Calculated properties

TiVC (P2_1/m) was studied in HSE06, where its calculated bandgap energy equals 0.00 eV.